Calculated properties

[DFT-PBEsol] Li2GeN2 in I4/mmm: E_form = -0.17 eV atom⁻¹
[SevenNet-0 (machine-learned potential)] AgNb3 in Cmmm: E_form = 0.08 eV atom⁻¹
[DFT-PBEsol] Zn2HgS3 in P3m1: E_form = -0.57 eV atom⁻¹
[DFT-PBE] Al2CuRu in P4/mmm: E_form = -0.51 eV atom⁻¹
[DFT-PBEsol] Cu2ZnO3 in P-3m1: E_form = -0.76 eV atom⁻¹
[optB86b-vdW] LiScGe in P63mc (remark: doubtful: it includes the strain energy of another functional's geometry): E_form = -0.68 eV atom⁻¹
[DFT-PBEsol] Ga3PSb2 in Imm2: E_form = -0.18 eV atom⁻¹
[PET-OMat-S (machine-learned potential)] Al5MoAgTi in P4/mmm: E_form = -0.24 eV atom⁻¹